First-principles data

Within LDA, ordered Cd0.5Zn0.5Te (#122) (remark: doubtful: it includes the strain energy of another functional's geometry) is found to have an energy relative to the P3m1 phase of -21.99 meV per atom.

Within SevenNet-l3i5 (machine-learned potential), hexagonal GaN is found to have a lowest optical-branch frequency at the BZ center (negative for an imaginary mode) of 138.9 cm⁻¹.

ordered Hf0.5Ti0.5N (#156) was studied in GGA-PBEsol, where its formation enthalpy equals -1.94 eV atom⁻¹.

Within WC, PtNi3Ge4 (#65) (at p = 6 GPa) is found to have an average DOS within approximately ±0.2 eV of the Fermi level of 0.463 states/eV per atom.

Within GGA-PBEsol, ordered Sc0.4In0.2Al0.4N (#166) (R-3m configuration, 25% heteroatomic pairs) is found to have an atomic volume of 10.3 Å³ per atom.

Within LDA, ordered Sn0.5Ge0.5 (#166) is found to have an average DOS within approximately ±0.2 eV of the Fermi level of 0.140 states/eV per atom.

Within PET-OMAD-S+D3(BJ) (machine-learned potential), ordered WSe1.75Te0.25 (#156) ((0001)-plane biaxial strain: -1%) is found to have a ΔE vs. the undeformed cell of 3.135 meV per atom and an average in-plane stress (tensile positive) of -2.594 GPa.

ordered ScIn0.5Al0.5O3 (#187) was studied in r²SCAN, where its hole conductivity effective mass (directional harmonic mean) equals 1.421 m0.

InGaSSe (R3m) (-3% uniaxial strain along [11-20]) was studied in PBE+D3, where its computed Eg^dir equals 1.103 eV.

Measurements on InP (Fm-3m) find a bulk modulus of 130 GPa (NaCl, high-pressure phase, extrapolated to zero pressure, ADXD). Within GFN1-xTB (tight binding), rock-salt InP (#225) is found to have an incompressibility of 100 GPa.

Cs2AgAsBr6 (Fm-3m) was studied in optB88-vdW, where its isotropic shear modulus μ (Hill approximation) equals 12.15 GPa, its Hill-averaged Young's modulus equals 31.76 GPa, its C11 equals 49.32 GPa, its C12 equals 16.60 GPa and its C44 equals 9.94 GPa.

Fe6CoPdNi2 (#99) (+3% strain along [100], no Poisson relaxation) was studied in GGA-PBEsol, where its average DOS within approximately ±0.2 eV of the Fermi level equals 0.935 states/eV per atom, its spin polarization near the Fermi level equals -55.29 %, its maximum local spin moment equals 2.832 μ_B and its uniaxial tensile stress (negative in compression) equals 6.993 GPa.

Within r²SCAN, BaZnOSe (#6) (remark: doubtful: it includes the strain energy of another functional's geometry) is found to have a formation enthalpy of -1.86 eV atom⁻¹.

In the lab, unstrained K2SnCl6 (K2PtCl6 type (J1_1), Fm-3m) shows a = 9.99 Å. In the lab, unstrained K2SnCl6 (cubic I1_1, Fm-3m) shows a density of 2.7 g/cm³. Within r²SCAN, cubic K2SnCl6 (uniaxial [111] strain of +2%) is found to have a lattice parameter a of 10.04 angstrom, a density of 2.691 g cm⁻³, an average nearest-neighbour interatomic distance of 2.682 angstrom, a min. Sn–1NN distance of 2.443 angstrom, a longest Sn bond length in the first coordination shell of 2.443 angstrom and an avg. transverse strain εT of -0.405 %.

In the lab, Mo (Im-3m) shows a density of 10240 kg/m³, or 10.24 g/cm³. Within GGA-PBEsol, fcc Mo is found to have a density of 10.22 g cm⁻³, an average nearest-neighbour interatomic distance of 2.804 angstrom, a lattice parameter a of 3.965 angstrom and an average distance from the Mo site to its 12 nearest neighbors of 2.804 angstrom.

Within r²SCAN, Sr2TiVO6 (#123) (sheared by +2.25% between the [100] and [001] axes) is found to have an average DOS within approximately ±0.2 eV of the Fermi level of 0.182 states/eV per atom, a spin polarization near the Fermi level of 99.47 %, a maximum local spin moment of 0.981 μ_B, a ΔE vs. the undeformed cell of 2.259 meV per atom and a shear stress component of 2.752 GPa.